A (100) slab of Mg₃Te₂Se (Cmc2₁) was studied in r²SCAN, where its semilocal ionisation energy equals 6.31 eV and its semilocal electron affinity equals 3.20 eV.
Ru₃LaB₂ (P6/mmm) was studied in DFT-LDA, where its net moment equals 0.0 μB/atom.
The (210) surface of Zr5CrSb2 (I4/mcm) was studied in r²SCAN, where its surface energy equals 1.5 J/m2.
Within HSE06+D3, alpha-Bi2O3 (P21/c) is found to have a net moment of 0.0 μB/atom.
ScTiAs (P4/nmm) was studied in r²SCAN, where its mean surface energy of the equilibrium shape equals 1.44 J/m², its share of the equilibrium shape on its main form of face equals 38 %, its flatness of the equilibrium shape equals 1.179, its elongation of the equilibrium shape equals 1, its sphericity of the equilibrium shape equals 0.93 and its formation energy of a 5 nm particle equals -0.914 eV per atom.
Within r²SCAN, a (0001) slab of Ti₂Al₂BaO₈ (P3̄) (remark: may be polar) is found to have a surface energy of 1.9 J/m2.
Within r²SCAN, La₄Sr₃O₉ (Cc) is found to have a volume of 16 Å³/atom.
Within the study of a defect (r2SCAN, against HSE06's band edges), the Rhᵢ defect in alpha-Al₄SiC₄ is found to have a defect's formation energy in mid-gap, under the growth that favours it of 5.45 eV and an interstitial's formation energy in mid-gap, from its element of 3.51 eV.
Within r²SCAN, YTl2 (Cmmm) is found to have an energy of formation of -0.4 eV/atom.
Cu₂₇Se₂₀ (P4̄) was studied in r2SCAN+rVV10, where its bulk modulus equals 81 GPa.
Ge on In's site in In4Sb3As (P-43m) was studied in a hydrogen-like model (on r2SCAN+rVV10's band mass) (remark: a hydrogen-like estimate), where its defect's deepest level by HSE06, from the nearer band edge equals 0.00 eV and its Ge's donor level below the conduction-band bottom, by HSE06 equals 0.00 eV.
A (010) slab of In₂Ru₃W (Cmmm) was studied in RPBE, where its adsorption energy of H by RPBE equals -0.16 eV, its adsorption energy of CO by RPBE equals -1.552 eV and its adsorption energy of H less that of CO by RPBE equals 1.40 eV.
V₃NaO₇ (Pnma) was studied in HSE, where its energy of formation equals -2.5 eV/atom.
Within HSE, SnZrF₆ (P2/c) is found to have a computed band gap of 5.1 eV.
A dilute Be solute in CoNi3Si8 (Pm-3m) was studied in r²SCAN, where its heat of solution of Be equals -0.51 eV, its heat of solution of Be at saturation equals -0.25 eV and its change of volume by one atom of Be equals -3.8 Å³.
A (001) slab of Ac₅Te₇ (C2/m) was studied in r²SCAN, where its adsorption energy of whole H2O in r2SCAN equals -1.03 eV.
Within rev-vdW-DF2, Nb₃S₂ (I4/mmm) is found to have a density of 6.65 g/cm³, an energy above competing phases of 72 meV/atom and a states at Fermi level of 0.42 per eV per atom.
Within r²SCAN, a (110) slab of α-NbO₂ (I4₁/a) is found to have a surface energy of 1.2 J/m2.
The (31-1) surface of Ti2Cr2C3 (C2/m) was studied in r²SCAN, where its surface energy equals 1.9 J/m2.
Within r²SCAN, Zr₇AgO₁₆ (P1) (remark: the magnetic order is undecided) is found to have a net moment of 0.0 μB/atom.
Ba8Zr3Sb4O24 (P-3m1) was studied in HSE, where its energy of formation equals -2.6 eV/atom.
A (001) slab of Ta₁₅CrZn₈N₃₂ (P1) was studied in r²SCAN, where its surface energy equals 1.5 J/m2.
Within r²SCAN, Ir₃Ca₂O₈ (R3̄m) (remark: the magnetic order is undecided) is found to have a net moment of 0.1 μB/atom.
A (010) slab of Cu₃BiS₄ (Pmn2₁) was studied in r²SCAN, where its adsorption energy of H by r2SCAN equals -0.33 eV, its adsorption energy of OOH by r2SCAN equals 4.102 eV and its adsorption energy of H less that of OOH by r2SCAN equals -4.43 eV.